| Crystal | Space group | System | Functional | V/N [A^3/atom] |
|---|---|---|---|---|
| ordered GeS0.5Se0.5 | R-3m, No. 166 | - | AM05 | 20.9 |
| GeSeH2 | Cm | - | vdW-DF3-opt2 | 21.2 |
| Zr4Nb4Sn3Ge | Amm2, No. 38 | - | DFT (r2SCAN) | 20.6 |
| Tl2PtF6 | Fm-3m, No. 225 | - | DFT (PBEsol) | 17.2 |
| V3NbN4 | I4/mmm, No. 139 | - | PET-OMAD-S (machine-learned potential) | 9.0 |
| ordered SiTe0.5S1.5 | C2, No. 5 | - | PET-OMAD-S (machine-learned potential) | 24.9 |
| BaSrPF | P4/nmm | - | DFT (r2SCAN) | 27.8 |
| Hg2Zn4S3Se3 | P3m1, No. 156 | +2% [0001] uniaxial strain | DFT (r2SCAN) | 23.4 |